Simulation summary

Calculations on ZrRuCuAl (space group F4̄3m, No. 216) with LDA yield a volume of 14.7 A^3/atom. With TM, we obtain for V₂Re₇ (space group P3̄m1, No. 164) a volume of 14.3 A^3/atom. With PET-MAD-S 1.6 (machine-learned potential), we obtain for Al₇PAs₄Sb₂ (space group R3m, No. 160) (remark: without LO-TO splitting) a highest optical phonon frequency at Γ of 438 cm⁻¹. With v2-sregTM, we obtain for CoPd4Zn (space group P4/mmm) (at 6 GPa) a net magnetic moment μ of 0.43 μB per atom. Calculations on Pd₆Pt (space group C2/m, No. 12) with PBEsol (remark: without LO-TO splitting) yield a highest optical phonon frequency at Γ of 215 cm⁻¹. Calculations on NbMoCu₃Al₃ (space group Pmm2, No. 25) (+1.2% uniaxial strain along [001]) with HSE06 yield a D(E) averaged from about 0.2 eV below to about 0.2 eV above E_F of 0.343 states/eV per atom. With LDA, we obtain for CaTiIrAl (space group P4/nmm, No. 129) (-1.5% biaxial strain in the (110) plane) a theoretical bandgap of 0.00 eV. With LDA, we obtain for LaPbBi₂ (space group P4/mmm, No. 123) an elastic constant C44 of 37.01 GPa, a VRH Poisson's ratio of 0.340, a polycrystalline P-wave velocity of 2.887 km/s, a shear sound speed (polycrystalline) of 1.422 km/s and a θ_D from the mean sound velocity of 154.3 K.